When monoclinic Ag3Ga2BiSe6 [C2/m] (lattice fixed to that of Ag3InGa2Se6) is calculated with DFT (r2SCAN), the mean distance to the closest neighbouring atom is 2.669 Å and the mean Bi-site bond distance (CN = 6) is 2.878 Å.
We ran DFT (r2SCAN) on monoclinic ordered Hf0.25Zr0.25Ti0.5Si2 [Pm] (ε_biax = +1.6% in the (100) plane, all other strains zero) and found that its mean distance to the closest neighbouring atom is 2.546 Å, its d_min(Zr–first shell) is 2.717 Å and its maximum first-shell bond length around zirconium is 2.917 Å.
When trigonal Ru6PtNi2 [P-3m1] (lattice fixed to that of Fe6PtNi2) is calculated with DFT (PBEsol), the mean distance to the closest neighbouring atom is 2.507 Å and the mean Ru-site bond distance (CN = 12) is 2.552 Å.
When cubic Pb7SnSe8 [Fm-3m] (ε_biax = +1% in the (001) plane, all other strains zero) is calculated with hybrid DFT (HSE06), the mean distance to the closest neighbouring atom is 3.072 Å, the d_min(Se–first shell) is 3.045 Å and the maximum first-shell bond length around selenium is 3.137 Å.
We ran DFT (r2SCAN) on monoclinic Ir2Ge3 [C2/c] (lattice fixed to that of Co2Ge3) and found that its mean distance to the closest neighbouring atom is 2.287 Å and its mean Ir-site bond distance (CN = 6) is 2.374 Å.
We ran DFT (r2SCAN) on rhombohedral La4Ti3O12 [R-3] (shear strain of +1.8% between the [11-20] and [1-100] directions) and found that its mean distance to the closest neighbouring atom is 2.021 Å, its d_min(La–first shell) is 2.417 Å and its maximum first-shell bond length around lanthanum is 2.833 Å.
We ran DFT (r2SCAN) on Mo2Ru7Co3 [Pm] (+4.5% shear strain between [100] and [010]) and found that its mean distance to the closest neighbouring atom is 2.576 Å, its d_min(Mo–first shell) is 2.584 Å and its maximum first-shell bond length around molybdenum is 2.736 Å.
When Pt4NiAl2Ru3 [Amm2] (on the lattice of Pt4NiAl2Co3) is calculated with DFT (PBEsol), the mean distance to the closest neighbouring atom is 2.571 Å and the mean Ru-site bond distance (CN = 12) is 2.636 Å.
When MgScPt4Ga2 [Amm2] (on the lattice of MgScPt4Si2) is calculated with DFT (r2SCAN), the mean distance to the closest neighbouring atom is 2.557 Å and the mean radius of the first coordination shell around the gallium site is 2.579 Å.
When monoclinic Na2Co2TeO6 is calculated with DFT (r2SCAN), the mean distance to the closest neighbouring atom is 2.029 Å, the β angle of the conventional unit cell is 108.5 deg and the mean Na-site bond distance (CN = 2) is 2.333 Å.
We ran r²SCAN+D3(BJ) on rhombohedral SrPbCl6 [R-3m] (lattice fixed to that of SrPtCl6) and found that its mean distance to the closest neighbouring atom is 2.539 Å and its mean Pb-site bond distance (CN = 6) is 2.462 Å.
When monoclinic Ag7Zn3 [C2/m] (ε_biax = -3% in the (001) plane, all other strains zero) is calculated with DFT (r2SCAN), the mean distance to the closest neighbouring atom is 2.705 Å, the d_min(Ag–first shell) is 2.673 Å and the maximum first-shell bond length around silver is 2.904 Å.
When rhombohedral Ir2Co5 [R-3m] (ε_biax = +2.25% in the (0001) plane, all other strains zero) is calculated with DFT (PBEsol), the mean distance to the closest neighbouring atom is 2.494 Å, the d_min(Co–first shell) is 2.437 Å and the maximum first-shell bond length around cobalt is 2.645 Å.
We ran hybrid DFT (HSE06) on RbCuF6 [R-3] (on the lattice of RbAuF6) and found that its mean distance to the closest neighbouring atom is 1.933 Å and its mean Cu-site bond distance (CN = 6) is 1.765 Å.
We ran DFT (PBEsol) on cubic LaPd3B [Pm-3m] (lattice fixed to that of EuPd3B) and found that its mean distance to the closest neighbouring atom is 2.325 Å and its mean La-site bond distance (CN = 12) is 3.037 Å.
We ran DFT (r2SCAN) on cubic Mg2Si (uniaxially strained by +2.4% along [111], zero transverse strain) and found that its mean distance to the closest neighbouring atom is 2.749 Å, its d_min(Si–first shell) is 2.749 Å and its maximum first-shell bond length around silicon is 2.802 Å.
We ran DFT (r2SCAN) on Sr3NiN2O [P4/mmm] (+1.5% biaxial strain in the (001) plane, other dimensions held) and found that its mean distance to the closest neighbouring atom is 2.214 Å, its d_min(N–first shell) is 1.751 Å and its maximum first-shell bond length around nitrogen is 1.751 Å.
When trigonal PbGeSi [P-3m1] (lattice fixed to that of SnGeSi) is calculated with DFT (r2SCAN), the mean distance to the closest neighbouring atom is 2.479 Å and the mean Pb-site bond distance (CN = 4) is 2.816 Å.
We ran DFT (r2SCAN) on trigonal In6P3AsSb2 [P3m1] (uniaxially strained by +2% along [0001], zero transverse strain) and found that its mean distance to the closest neighbouring atom is 2.636 Å, its d_min(P–first shell) is 2.576 Å and its maximum first-shell bond length around phosphorus is 2.639 Å.
We ran r²SCAN+D3(BJ) on C6Br6 [P21/c] (on the lattice of C6Cl6) and found that its mean distance to the closest neighbouring atom is 1.632 Å and its mean radius of the first coordination shell around the bromine site is 1.871 Å.
We ran DFT (PBEsol) on FeCo8 [I4/mmm] (+1.6% uniaxial strain along [100], other dimensions held) and found that its mean distance to the closest neighbouring atom is 2.437 Å, its d_min(Co–first shell) is 2.427 Å and its maximum first-shell bond length around cobalt is 2.542 Å.
When monoclinic SbSe2 [C2/m] (lattice fixed to that of AsSe2) is calculated with HSE06+D3 (remark: doubtful: the cell's symmetry or starting geometry may have kept it from a lower structure), the mean distance to the closest neighbouring atom is 2.493 Å and the mean Sb-site bond distance (CN = 3) is 2.759 Å.
When cubic ScPtAgAl [F-43m] (lattice fixed to that of ScPtCuAl) is calculated with DFT (r2SCAN), the mean distance to the closest neighbouring atom is 2.713 Å and the mean Ag-site bond distance (CN = 8) is 2.713 Å.
When rhombohedral ordered Hf0.75Zr0.25S2 [R-3m] (lattice fixed to that of Hf3VS8) is calculated with rev-vdW-DF2, the mean distance to the closest neighbouring atom is 2.523 Å and the mean Zr-site bond distance (CN = 6) is 2.541 Å.